the reaction Mo(CO)2* → Mo(CO)* + CO* on Mo(321) was studied in optB88-vdW//rev-vdW-DF2 (remark: this method puts whole depositions too far uphill), where its reaction energy (each species adsorbed separately) equals 0.29 eV.

The reaction O-H* + MoCp2H2 → O-MoH(C5H5)2* + H2 (MoCp2H2 = bis(cyclopentadienyl)dihydridomolybdenum) at a full inhibitor layer of bis(dimethylamino)dimethylsilane (bound by SiMe2(NMe2)2 + H* → SiC4H12N* + C2H7N; 2.1 per nm²) on a-SiO2 with an OH site density of 4.1 sites/nm² (A = 1.45 nm² per cell) was studied in r2SCAN+rVV10 (remark: not checked against measurements; one patch of a glass that a learned potential made; the separated products may be too high; the slab has a lower form), where its reaction energy (from the separated reactants to the separated products) equals 0.50 eV.

Within HSE06-D3(BJ)//r2SCAN+rVV10, the reaction OH* + imidazole → N2C3H3* + H2O on a-Al2O3 with an OH site density of 7.2 sites/nm² (A = 1.11 nm² per cell) (remark: not checked against measurements; one patch of a glass that a learned potential made; other bonds change too; the slab has a lower form) is found to have a reaction energy (from the separated reactants to the adsorbed products) of -0.14 eV, a reaction energy (from the separated reactants to the separated products) of 0.81 eV and a desorption energy of the gaseous product of 0.95 eV.

The etch step F2(g) → 2 F (together on 1 Se) (F2 breaking its F-F bond) on monolayer WSe2 (1.51 nm² cell) was studied in HSE06-D3(BJ)//r2SCAN+rVV10 (remark: not checked against measurements), where its reaction energy (from the separated reactants to the product) equals -1.80 eV.

Within rev-vdW-DF2//r2SCAN+rVV10, the reaction O-H* + MoO2(acac)2 → O-MoO(OH)(acac)2* (MoO2(acac)2 = bis(acetylacetonato)dioxomolybdenum) on β-Si3N4(0001) surface terminated with 6.0 OH nm⁻² and 6.0 NH nm⁻² (A = 1.50 nm² per cell) (remark: not checked against measurements; the slab has a lower form) is found to have a reaction energy (from the separated reactants to the adsorbed products) of -0.49 eV.

Within optB88-vdW//rev-vdW-DF2, Ir(C2H4)* decomposition to Ir* + C2H4* on Ir(111) in the presence of 9.7 preadsorbed Zn per nm² (in-plane cell area 1.03 nm²) (remark: this method puts whole depositions too far uphill) is found to have a reaction energy (each species adsorbed separately) of 0.96 eV.

Within RPBE//rev-vdW-DF2, breakdown of CNH2 already adsorbed on cobalt (0001) into NH2* and adsorbed C (remark: not checked against measurements) is found to have a reaction energy (each species adsorbed separately) of 0.66 eV.

Within HSE06-D3(BJ)//r2SCAN+rVV10, the etch step (*O)(*Si)(*SiH)SiH + H2O2(g) → (*O)(*Si)SiH(OH) + *SiH(OH) (H2O2 breaking the Si-Si dimer bond; O inserted in one of its back bonds) on Si(100)-(2×1) passivated with one H per dimer atom (two per dimer) (surface area of 1.18 nm² per cell) (remark: not checked against measurements) is found to have a reaction energy (from the separated reactants to the product) of -5.59 eV.

Within r2SCAN+rVV10, the reaction SiH2* → SiH* + H* (decomposition of an adsorbed fragment; the group's H moves to a surface Ge atom that is bonded to its site) bridging neighbouring atoms of two dimers in one row (Ge and Sn) on otherwise clean Ge(001)-(2×1) surface (A = 2.56 nm² per surface cell) (remark: not checked against measurements; other bonds change too; the initial surface has a lower form; the surface rearranged as it relaxed) is found to have a reaction energy of 0.60 eV.

Within optB88-vdW//rev-vdW-DF2, cleavage of iodine from surface-bound Al(C2H5)I2, with Al(C2H5)I and I both staying adsorbed, on Al3Ta(110) terminated by aluminum (remark: this method puts whole depositions too far uphill) is found to have a reaction energy (each species adsorbed separately) of 0.27 eV.

the H-transfer step from adsorbed CH3C(CH2)NH2 to the Rh(111) surface, CH3C(CH2)NH2* → CH3C(CH)NH2* + H* was studied in optB88-vdW//rev-vdW-DF2 (remark: not checked against measurements), where its reaction energy (each species adsorbed separately) equals -0.11 eV.

The reaction MoCl5 → MoCl4* + Cl* at a full inhibitor layer of CF3COOH (bound by CF3COOH → C2OF3* + O* + ½ H2; 3.4 per nm²), less one molecule per cell, on bare W(110) (1.48 nm² cell) was studied in rev-vdW-DF2//r2SCAN+rVV10 (remark: not checked against measurements), where its reaction energy (from the separated reactants to the adsorbed products) equals -2.78 eV.

the surface reaction cyclo[C(CH2CH3)(SiH)CHCHCHCH](ads) → EtCp(ads) + SiH(ads) on Ru/Si-terminated RuSi(110) (CsCl structure) was studied in rev-vdW-DF2 (remark: not checked against measurements), where its reaction energy (each species adsorbed separately) equals 0.26 eV.

the reaction Ti(N(CH3)2)3* → Ti(N(CH3)2)2* + N(CH3)2* on Si-terminated C49-TiSi2(021) (axes a < c < b) was studied in RPBE//rev-vdW-DF2 (remark: this method puts whole depositions too far uphill), where its reaction energy (each species adsorbed separately) equals -0.59 eV.

The reaction Ru(tmm)(CO)3 → Ru(tmm)(CO)2* + CO* (Ru(tmm)(CO)3 = tricarbonyl(trimethylenemethane)ruthenium) at a full inhibitor layer of methanethiol (bound by MeSH → CH3S* + ½ H2; 6.2 per nm²) on TiN (100), bare (A = 1.78 nm² per cell) was studied in optB88-vdW//r2SCAN+rVV10 (remark: not checked against measurements), where its reaction energy (from the separated reactants to the adsorbed products) equals 0.88 eV.

The reaction Nb-O + H2O → Nb-OH + H-O of one molecule with one Nb-O bond in non-crystalline Nb2O5 (for one representative 2.05 Å Nb–O bond, attacked Nb coordinated by 7 O, leaving O by 2 Nb, Nb–O–Nb angle 110°) was studied in r2SCAN on r2SCAN+rVV10 geometries (remark: the same calculation in r2SCAN+rVV10 missed its lab check on reaction energies; a learned potential made the glass; other bonds change too; the search is unsure in glasses with a metal; the attacked bond doesn't fully break), where its reaction energy (from the free gas and the empty glass, negative if favourable) equals -0.09 eV.

the reaction Ta(CO)* → Ta* + CO* on N-terminated ε-TaN(10-11) was studied in r2SCAN+rVV10//rev-vdW-DF2 (remark: this method puts whole depositions too far uphill), where its reaction energy (each species adsorbed separately) equals 1.29 eV.

Within r2SCAN+rVV10//rev-vdW-DF2, the reaction CH3CH(CH3)NC(CH3)NC(CH3)CH3* + O* → CH3CH(CH3)NC(CH3)NC(CH2)CH3* + OH* on the Cu(111) surface (remark: not checked against measurements) is found to have a reaction energy (each species adsorbed separately) of -0.82 eV.

the reaction BH2OCH(CH2N(CH3)2)(CH3)* → BHOCH(CH2N(CH3)2)(CH3)* + H* on Ni(111) was studied in optB88-vdW//rev-vdW-DF2 (remark: not checked against measurements), where its reaction energy (each species adsorbed separately) equals -0.39 eV.

The reaction NH2* → NH* + H* (decomposition of an adsorbed fragment; the group's H moves to a surface C atom that is bonded to its site) at two bonded surface atoms (Si-NH2 and bare C) on otherwise H-covered 4H-SiC(11-20) (A = 1.07 nm² per surface cell) was studied in r2SCAN+rVV10 (remark: not checked against measurements), where its reaction energy equals 0.41 eV.

Within rev-vdW-DF2, the reaction Mo((CH3)3CN)2* → Mo((CH3)3CN)* + (CH3)3CN* on Si-terminated hexagonal MoSi2(10-11) (remark: this method puts whole depositions too far uphill) is found to have a reaction energy (each species adsorbed separately) of -0.44 eV.

Within r2SCAN+rVV10//rev-vdW-DF2, the reaction CH3C(CH2)O* + O* → CH2C(CH2)O* + OH* on the Ru(10-15) surface (remark: not checked against measurements) is found to have a reaction energy (each species adsorbed separately) of 0.00 eV.

Within r2SCAN+rVV10, the reaction Hf-O + NH3 → Hf-NH2 + H-O of one molecule with one Hf-O bond in non-crystalline HfO2 (at one representative 2.2 Å Hf–O bond, attacked Hf coordinated by 6 O, leaving O by 4 Hf at 99°, 102° and 105° to that bond) (remark: this method missed its lab check on reaction energies; a learned potential made the glass; other bonds change too; the search is unsure in glasses with a metal; the attacked bond doesn't fully break) is found to have a reaction energy (from the free gas and the empty glass, negative if favourable) of 1.88 eV.

Al–ligand bond cleavage on Al-terminated γ-TiAl(110) (Al(CH3CH(CH2)CH3)2I* → Al(CH3CH(CH2)CH3)I* + CH3CH(CH2)CH3*) was studied in RPBE//rev-vdW-DF2 (remark: this method puts whole depositions too far uphill), where its reaction energy (each species adsorbed separately) equals -0.46 eV.